Computed values

β-Si3N4, Al substituting for Si, charge state -1, free-carrier scattering neglected, defect concentration 1 × 10²⁰ cm⁻³ by HSE06 (partly with r²SCAN force constants) + T-matrix and Boltzmann transport (remark: the same calculation in r2SCAN missed its lab check on dopants that give free carriers; the defect's scattering is probably a little low; this method makes the pure crystal's conductivity far too high) -> mean phonon relaxation rate due to defect scattering at 2 THz 0.098 ns⁻¹, mean phonon relaxation rate due to defect scattering at 3 THz 1.2 ns⁻¹, mean phonon relaxation rate due to defect scattering at 4 THz 2.0 ns⁻¹, mean phonon relaxation rate due to defect scattering at 6 THz 15 ns⁻¹, mean phonon relaxation rate due to defect scattering at 8 THz 48 ns⁻¹, mean phonon relaxation rate due to defect scattering at 12 THz 57 ns⁻¹
otherwise adsorbate-free Si(001)-(2×1), reaction SiH2Cl* → SiHCl* + H* (decomposition of an adsorbed fragment; the group's H moves to a surface Si atom that is three or more bonds from its site, and its Si atom bonds to a surface Si atom that is two bonds from its site) at the two atoms of one dimer (Si-SiH2Cl and Si-Cl), 2.36 nm² supercell by HSE06-D3(BJ)//r²SCAN+rVV10 (remark: r2SCAN+rVV10 missed its lab check on barriers; a bare dimer is flat rather than buckled in some state; a spin crossing wasn't calculated) -> forward activation energy 1.04 eV, reverse reaction barrier 1.57 eV
bare Ru(0001) surface, dichlorobis(cyclopentadienyl)hafnium adsorbed on a full inhibitor layer of (dimethylamino)trimethylsilane (bound by SiMe3(NMe2) → SiC5H14N* + ½ H2; 1.9 per nm²), surface cell area 1.57 nm² by optB88-vdW//r²SCAN+rVV10 (remark: not checked against measurements) -> adsorption energy of the intact molecule, negative when bound -0.71 eV
one Al atom on freestanding single-layer h-BN with an isolated N monovacancy, transition-state structure for through-plane migration across the sheet by r²SCAN+rVV10 -> ΔE_def(sheet) 7.73 eV
gas-phase ion-pair formation e⁻ + SiHEt2 → SiHEt⁻ + C2H5⁺ + e⁻ by ωB97M-V//ωB97X-D3(BJ) (remark: not checked against measurements) -> 0 K thermochemical threshold energy 9.76 eV
barium and tungsten co-doped tetragonal-phase ZrO2 (P42/nmc), at 6.25% and 6.25% of cation sites, respectively, relaxed lattice parameters and positions (zero stress), one Zr28Ba2W2O64 SQS, no configurational averaging by r²SCAN+rVV10 (remark: the tetragonal cell is distorted, and is tetragonal only on average) -> effective coordination of O atoms 3.0, mean bond length at O sites 2.120 Å
sapphire (Al2O3), defect pair of Mg substituting for Al and H at an interstitial site, charge +1, spin 1/2, about C1 symmetry, nucleus: Al with 6 O at 1.85 to 1.95 Å, 1.92 Å from the atom with the most spin by HSE06 (remark: this charge is never the stable one; the isotropic part lacks core polarization) -> smallest-magnitude principal component of A(²⁷Al) -14.5 MHz, aluminum-27 A-tensor principal value ranked second by magnitude -17.6 MHz, largest-magnitude principal value of the ²⁷Al hyperfine tensor -17.7 MHz
the reaction NiI2* → NiI* + I* on Si-terminated NiSi2(111) by RPBE//rev-vdW-DF2 (remark: this method puts whole depositions too far uphill) -> Δ_rE for separately adsorbed species -0.50 eV